Calculated properties

NiY2N(101) (Cmcm), NM calculation; r2SCAN; specific surface energy 1.04 J m-2
Mg5Ag4Ga2 (Pbam), (320) surface; r2SCAN; specific surface energy 0.89 J m-2
SrLaO4(11-1) (Cm); r2SCAN; specific surface energy 0.59 J m-2
La5Sc (Cmcm), (041) surface; LDA; specific surface energy 0.96 J m-2
Ni4CaSr(111) (F-43m), terminated at a different atomic plane; r2SCAN; specific surface energy 0.94 J m-2
Be2BPN4(102) (I-4); PBEsol (remark: may be polar); specific surface energy 2.82 J m-2
Zn3SbTe2(150) (Cmc2_1); r2SCAN+rVV10 (remark: perhaps lowered by a distortion); specific surface energy 0.38 J m-2
Ga4InRh4Li(310) (P4/m); r2SCAN+rVV10; specific surface energy 1.45 J m-2
Ag4Sr3Ba(100) (Pm); r2SCAN; specific surface energy 0.53 J m-2
SC16 gallium arsenide(100); r2SCAN; specific surface energy 0.55 J m-2; vs lab value: GaAs (zinc-blende, F-43m): surface energy = 0.86 J/m² ((110) face)
Sn2In3ScHg2S12(001) (C2/m); r2SCAN+rVV10; specific surface energy 0.39 J m-2
CsIn2SbSe2 (P-4m2), (001) surface; r2SCAN+rVV10 (remark: may be polar); specific surface energy 0.71 J m-2
silver antimonate (AgSbO3) (R-3c), (11-26) face; r2SCAN; specific surface energy 1.02 J m-2
Zr4W3Re5 (R-3m), (0001) surface; r2SCAN; specific surface energy 3.07 J m-2
Ca2AsI (R-3m), (10-17) surface; r2SCAN; specific surface energy 0.43 J m-2
CaBaH4(102) (P4/nmm); r2SCAN; specific surface energy 0.40 J m-2